[rev-vdW-DF2] monoclinic Ge4SSe3 [Pm, no. 6]: cell length a = 4.352 Å, cell parameter along the b axis = 3.844 Å, c-axis length = 10.88 Å, mass per unit volume = 5.103 g/cc, ⟨d_NN⟩ = 2.541 Å
[GGA-PBE] tetragonal NaAgSe [P4/nmm, no. 129], (001) biaxial strain, ε = +1.5%: strain energy = 1.561 meV atom⁻¹, average in-plane stress (tensile positive) = 0.706 GPa
[PBE+D4] monoclinic CsP2BiSe6 [P2_1, no. 4]: calculated minimum vertical band gap = 1.847 eV
[EAM (force field)] trigonal WCoCu [P3_112, no. 151]: lowest zone-center optical phonon frequency (negative if imaginary) = 58.91 cm⁻¹
[r²SCAN] orthorhombic Ba2Cu2VO5 [Cmmm, no. 65]: total magnetic moment per atom = 0.28 Bohr magnetons per atom
[PET-MAD-S 1.6 (machine-learned potential)] trigonal LiCaInF6 [P-31c, no. 163]: lowest zone-center optical phonon frequency (negative if imaginary) = 83.96 cm⁻¹
[GGA-PBEsol] SnSi4Ge5 [Cm]: shortest Sn–neighbor distance in the first coordination shell = 2.579 Å, d_max from Sn to its first coordination shell = 2.623 Å
[HSE] TiGe3O8 [Immm], on the lattice of TiSi3O8: calculated minimum vertical band gap = 3.985 eV
[DFT-LDA] trigonal Sn2Mo2S7Se [P3m1, no. 156], +1% strain applied along the [11-20] axis: average DOS within approximately ±0.4 eV of the Fermi level = 0.196 states/eV per atom, strain energy = 0.816 meV atom⁻¹, uniaxial stress σ (positive in tension) = 1.424 GPa
[GGA-PBEsol] monoclinic Ag2ZnC4N4S4 [C2/c, no. 15], +0.75% strain applied along the [100] axis: average electron effective mass = 1.22 m0
[DFT-LDA] hexagonal La2Mn2I [P-6m2, no. 187], under +3% shear between [1-100] and [0001] (remark: doubtful: the cells may differ in a second way, such as a distortion that only some of them made, so their differences needn't come from the stated change): average DOS within approximately ±0.2 eV of the Fermi level = 0.644 states/eV per atom, strain energy = -16.19 meV atom⁻¹, tangential stress = 1.015 GPa
[GGA-PBE] monoclinic PbSi3C2Ge2 [Pm, no. 6], -1% strain applied along the [001] axis: V/N = 17.4 A^3/atom